| crystal | symmetry | case | method | remark | substitutional energy [eV] |
|---|---|---|---|---|---|
| monoclinic Ga4P3As | Pm | substitutional Si on the Ga site (site 1 of 4), site fraction 1/16 | SevenNet-0 (machine-learned potential) | - | 0.3 |
| trigonal Bi2Sb4Te9 | P3m1 | substitutional Pb on the Sb site (site 2 of 4), site fraction 1/12 | SevenNet-0+D3(BJ) (machine-learned potential) | - | -0.3 |
| MgYPt2P2 | P63/mmc | Lu substituting for Y, 1 in 6 | BEEF-vdW | doubtful: it includes the strain energy of another functional's geometry | 0.4 |
| orthorhombic Y4RhNi3 | Pmm2 | substitutional Pt on the Ni site (site 1 of 3), site fraction 1/12 | r²SCAN | - | -2.0 |
| tetragonal TiTa2W3 | P4/mmm | substitutional Hf on the Ta site, site fraction 1/8 | r2SCAN+SOC | - | 0.8 |
| rhombohedral Al8C3N4 | R-3m | substitutional Cl on the C site (4-fold site), site fraction 1/12 | r²SCAN | - | 2.0 |
| tetragonal Cs2MgCdP2 | P-4m2 | substitutional Ag on the Cd site, site fraction 1/8 | LDA | - | 0.9 |
| cubic TaCo2 | Fd-3m | substitutional Na on the Co site, site fraction 1/16 | GGA-PBEsol | - | 4.4 |
| TaMoS3Te | P2/m | W substituting for Mo, 1 in 4 | r2SCAN+rVV10 | - | 0.4 |
| stishovite (SiO2) | - | substitutional Se on the Si site, site fraction 1/8 | MS-PBEl | doubtful: it includes the strain energy of another functional's geometry | 8.7 |
| tetragonal CrN | I4/mmm | substitutional Cd on the Cr site, site fraction 1/16 | r²SCAN | - | 4.4 |
| cubic Sc4Os7Ge6 | Im-3m | substitutional Ta on the Sc site, site fraction 1/8 | GGA-PBEsol | - | 0.9 |
| tetragonal ThZn4 | I4/mmm | substitutional Mg on the Zn site (4-fold site), site fraction 1/20 | PET-OMat-S (machine-learned potential) | - | 0.4 |
| monoclinic Ca3Mg2Al7 | C2/m | substitutional Hg on the Al site (6-fold site), site fraction 1/21 | PET-OMAD-S (machine-learned potential) | - | -0.2 |
| corundum-type In2S3 | - | substitutional Te on the S site, site fraction 1/24 | r2SCAN+D4 | - | 1.3 |
| tetragonal PbSe2 | I4/mcm | substitutional Au on the Pb site, site fraction 1/8 | r²SCAN | doubtful: it includes the strain energy of another functional's geometry | 2.1 |